crystal; symmetry; case; functional; remark; result
hexagonal TaRuCo(10-10) slab; P63/mmc; 14.6 Å slab; r2SCAN meta-GGA; -; "electronic density of states near the Fermi level (within about 0.2 eV) 0.496 states/eV per atom; spin polarisation near the Fermi level -19.36 %; largest single-site spin moment (m_max) 1.438 μB"
trigonal RuIr2Si2(10-11) slab; P-3m1; 11.4 Å slab; HSE06 hybrid DFT; -; electronic density of states near the Fermi level (within about 0.2 eV) 0.383 states/eV per atom
monoclinic FeAuSb4(010) slab; P21/c; 12.8 Å slab; HSE12; -; "electronic density of states near the Fermi level (within about 0.2 eV) 0.244 states/eV per atom; spin polarisation near the Fermi level 30.55 %; largest single-site spin moment (m_max) 2.683 μB"
orthorhombic Ti3Zn2Ga(100) slab; Cmmm; 4.0 Å slab; HSE06 hybrid DFT; -; electronic density of states near the Fermi level (within about 0.2 eV) 0.812 states/eV per atom
tetragonal Ti2PtSi2(100) slab; P4/mbm; 15.4 Å slab; r2SCAN meta-GGA; -; electronic density of states near the Fermi level (within about 0.2 eV) 0.625 states/eV per atom
tetragonal Zr2PtGa2; P4/mbm; -; HSE06 hybrid DFT; -; electronic density of states near the Fermi level (within about 0.2 eV) 0.217 states/eV per atom
tetragonal Ta5Mo4Pt(110) slab; P4/mmm; 9.1 Å slab; r2SCAN meta-GGA; doubtful; electronic density of states near the Fermi level (within about 0.2 eV) 0.664 states/eV per atom
tetragonal TaIr2Ga; I4/mmm; -; HSE06 hybrid DFT; -; electronic density of states near the Fermi level (within about 0.2 eV) 0.085 states/eV per atom
cubic VRuRhZn(110) slab; F-43m; 6.3 Å slab; HSE06 hybrid DFT; -; electronic density of states near the Fermi level (within about 0.2 eV) 0.570 states/eV per atom
monoclinic Sr3Pt4Ge2(001) slab; C2/m; 8.5 Å slab; r2SCAN+D3(BJ); -; electronic density of states near the Fermi level (within about 0.2 eV) 0.486 states/eV per atom
tetragonal CaPtAuAl2(100) slab; P4/nmm; 4.3 Å slab; HSE06 hybrid DFT; doubtful; electronic density of states near the Fermi level (within about 0.2 eV) 0.429 states/eV per atom
VMo; Pm-3m; (110) surface, 12.9 Å film; HISS+SOC; -; electronic density of states near the Fermi level (within about 0.2 eV) 0.581 states/eV per atom
cubic Rh3Ni; Pm-3m; -; HSE06 hybrid DFT; -; "electronic density of states near the Fermi level (within about 0.2 eV) 0.678 states/eV per atom; spin polarisation near the Fermi level -31.56 %; largest single-site spin moment (m_max) 1.159 μB"
Cu8Si; I4/mmm; (101) surface, 13.1 Å film; r2SCAN meta-GGA; -; electronic density of states near the Fermi level (within about 0.2 eV) 0.282 states/eV per atom
HfTi4C2N3; I4mm; (110) surface, 4.3 Å film; DFT (PBEsol); -; electronic density of states near the Fermi level (within about 0.2 eV) 0.404 states/eV per atom
tetragonal NbVB(100) slab; I4/mmm; 9.9 Å slab; optB88-vdW; -; electronic density of states near the Fermi level (within about 0.2 eV) 0.693 states/eV per atom
cubic YbHg(110) slab; Pm-3m; 7.8 Å slab; HSE06 hybrid DFT; doubtful; electronic density of states near the Fermi level (within about 0.2 eV) 0.726 states/eV per atom
monoclinic IrSnS4; P2/m; 2D sheet, 1 monolayer; HSE06+D3(BJ); -; electronic density of states near the Fermi level (within about 0.2 eV) 0.709 states/eV per atom
Pd5Zn4Al; P4/mmm; (110) surface, 6.6 Å film; BEEF-vdW; -; electronic density of states near the Fermi level (within about 0.2 eV) 0.388 states/eV per atom
tetragonal Pd4Te(001) slab; P-421c; 11.5 Å slab; rVV10; -; electronic density of states near the Fermi level (within about 0.2 eV) 0.678 states/eV per atom
orthorhombic RhPtGe2(010) slab; Pmn21; 16.6 Å slab; DFT-LDA; -; electronic density of states near the Fermi level (within about 0.2 eV) 0.429 states/eV per atom
Fe3Ga; -; (10-10) film, about 13 Å thick, with Ti for the outermost Fe; BEEF-vdW; doubtful; "electronic density of states near the Fermi level (within about 0.2 eV) 0.778 states/eV per atom; spin polarisation near the Fermi level -36.99 %; largest single-site spin moment (m_max) 2.209 μB"
tetragonal Ti4RuPd(101) slab; P4/mmm; 11.7 Å slab; r2SCAN meta-GGA; -; electronic density of states near the Fermi level (within about 0.2 eV) 0.852 states/eV per atom
tetragonal SrIr2In2(100) slab; P4/nmm; 4.5 Å slab; TASK; -; electronic density of states near the Fermi level (within about 0.2 eV) 0.442 states/eV per atom